Simulation summary

We ran PBEsol on HSE06 geometries on O substituting for P next to S substituting for P ($\mathrm{O_{P}}$–$\mathrm{S_{P}}$) in GaP (charge +1, spin 1/2, about Cs symmetry, nucleus: P with 4 Ga at 2.35 to 2.37 Å, 2.37 Å from the atom with the most spin, mean of 2 alike) (remark: this charge is never the stable one; the isotropic part lacks core polarization; in a test radical the isotropic part was over 25% off the all-electron value) and found that its isotropic hfcc a(³¹P) is 104 MHz and its dipolar ³¹P hyperfine coupling T (A∥ = A$_{iso}$ + 2T) is 23.5 MHz.

We ran hybrid DFT (HSE06) on antisite In on the P sublattice ($\mathrm{In_{P}}$) in InP (charge +3, spin 1/2, about Cs symmetry, nucleus: P with 4 In at 2.49 to 2.57 Å, 4.51 Å from the atom with the most spin, mean of 2 alike) (remark: this charge is never the stable one; the isotropic part lacks core polarization) and found that its isotropic hfcc a(³¹P) is 32.6 MHz and its dipolar ³¹P hyperfine coupling T (A∥ = A$_{iso}$ + 2T) is 16.6 MHz.

When P substituting for Si next to vanadium substituting for Si in 4H-SiC (4H polytype, charge +1, spin 1/2, on the quasi-cubic site of Si and the quasi-cubic site of Si, about C1 symmetry, nucleus: P with 4 C at 1.78 to 1.82 Å, part of the defect, 3.12 Å from the atom with the most spin) is calculated with DD-PBE0 on HSE06 geometries (remark: the isotropic part lacks core polarization), the isotropic hfcc a(³¹P) is 88.8 MHz and the dipolar ³¹P hyperfine coupling T (A∥ = A$_{iso}$ + 2T) is 5.48 MHz.